Simulation summary

the gas-phase reaction [WO2Cl2]2 → 2 WO2Cl2 was studied in ωB97M(2)//PBE0-D3(BJ) (remark: not checked against measurements), where its dissociation enthalpy ΔH at 298 K equals 48.8 kJ mol⁻¹.